First-principles data

1. Hf₂ZrAlN in Cmcm: r²SCAN volume 16.9 Å³/atom
2. (001) LaAc₄Pt₄ surface in C2/m: RPBE adsorption energy of C by RPBE 3.743 eV, adsorption energy of CH3 by RPBE 0.62 eV, adsorption energy of C less that of CH3 by RPBE 3.12 eV
3. (001) HfW₂ surface in I4/mmm: r²SCAN surface energy 2.65 J/m2
4. Y4GeN3 in P63/mmc: r²SCAN elongation of the equilibrium shape 1.17, flatness of the equilibrium shape 1, share of the equilibrium shape on its main form of face 51 %, mean surface energy of the equilibrium shape 1.57 J/m², formation energy of a 5 nm particle -1.428 eV per atom, sphericity of the equilibrium shape 0.94
5. PtTe in P4₂/m: r²SCAN+rVV10 formation energy -0.30 eV/atom
6. (110) chalcopyrite copper gallium sulfide surface: the study of adsorption in HSE06+D4 (starting from r²SCAN's structures) adsorption energy of CO by HSE06+D4 -0.66 eV
7. TaNb2Mo2 in I4/mmm: r²SCAN shear modulus 63 GPa, Young's modulus 172 GPa
8. Y4TaN5 in I4: r²SCAN+rVV10 density 7.42 g/cm³, energy above competing phases 61 meV/atom, cohesive energy 6.82 eV/atom, states at Fermi level 0.22 per eV per atom
9. NiAuSn2 in P-3m1, (01-11) surface, no spin: r²SCAN surface energy 1.05 J/m2
10. Hf₂Ti₃C₄ in C2/m: r²SCAN formation energy -0.97 eV/atom
11. (011̄8) InAsTe₃ surface in R3m: r²SCAN+rVV10 surface energy 0.33 J/m2
12. SrPbO₃ (strontium plumbate) in Imma: r²SCAN+rVV10 elongation of the equilibrium shape 1.01, flatness of the equilibrium shape 1.087, share of the equilibrium shape on its main form of face 45 %, mean surface energy of the equilibrium shape 1.19 J/m², formation energy of a 5 nm particle -1.845 eV per atom, sphericity of the equilibrium shape 0.96
13. CuSO4 in Pnma: r²SCAN largest atomic moment 0.71 μB, magnetisation 0.00 T, lead of parallel spins over the best other order -15 meV per magnetic atom; vs lab value: ordered moment 0.8 μB (CuSO4 type, for Cu, neutron diffraction)
14. Y₂Ir₂Ga in Immm: r²SCAN bulk modulus 133 GPa
15. Ag₁₆In₁₅NbTe₂₄Se₈ in P1: r²SCAN+rVV10 computed band gap 0.16 eV
16. LiMg6GaO8 in Fm-3m: r²SCAN electronic permittivity by r2SCAN 3.12
17. PrHf₄N₆ in Cmcm: r²SCAN volume 12.8 Å³/atom
18. Rb₂SrNb₂O₇ in Fmm2: r²SCAN volume 15.1 Å³/atom
19. K2Nb3Se6 in Amm2: r²SCAN+rVV10 formation energy -1.21 eV/atom
20. ordered ScSe₀.₇₅S₀.₂₅ in P3̄m1: r²SCAN density 4.75 g/cm³, energy above competing phases 3 meV/atom, cohesive energy 5.25 eV/atom, states at Fermi level 0.38 per eV per atom
21. Nd6Ge3Se14 in P3: r²SCAN+rVV10 bulk modulus 61 GPa
22. Ag₈Mg₃Ga₄WF₂₈ in P1: HSEsol computed band gap 1.14 eV
23. LiCo₅Al₆ in Cmmm: r²SCAN (remark: the magnetic order is undecided) largest atomic moment 0.68 μB, magnetisation 0.06 T, size of the spin polarisation at Fermi level 22 %
24. MgCrO₄ (magnesium chromate) in C2/m, (001) surface, no spin: r²SCAN surface energy 0.45 J/m2
25. FeAlO(PO₄) in P2₁/c: r²SCAN+U (remark: the magnetic order is undecided) largest atomic moment 3.41 μB, magnetisation 0.00 T, lead of parallel spins over the best other order 0.0 meV per magnetic atom
26. W3P in I-42m: r²SCAN elongation of the equilibrium shape 1.3, flatness of the equilibrium shape 1, share of the equilibrium shape on its main form of face 61 %, mean surface energy of the equilibrium shape 2.06 J/m², formation energy of a 5 nm particle 0.144 eV per atom, sphericity of the equilibrium shape 0.88
27. Sr₆Si₂O in P2₁/c, phosphorus interstitial (Pᵢ): the study of a defect (r²SCAN, against HSE06's band edges) defect's formation energy in mid-gap, under the growth that favours it 0.23 eV, interstitial's formation energy in mid-gap, from its element -2.98 eV
28. Nb₄O₅ in Cmmm: r²SCAN formation energy -2.40 eV/atom
29. BaZn2O3 in Cmc21: derived from HSE06, and from the study of doping limits (r²SCAN, against HSE06's band edges) span between the two doping limits 2.86 eV
30. ordered ZnSe₀.₂₅S₀.₇₅ in R3m, chlorine interstitial (Clᵢ): r²SCAN, against HSE06's band edges defect's donor level, below the conduction-band bottom 1.30 eV, defect's acceptor level, above the valence-band top 1.42 eV, defect's deepest level, from the nearer band edge 1.30 eV
31. Li2TiTeO6 in Pnn2: r²SCAN volume 10.4 Å³/atom
32. (0001) RbSc₃Te₄ surface in P6₃/mmc: r²SCAN surface energy 0.40 J/m2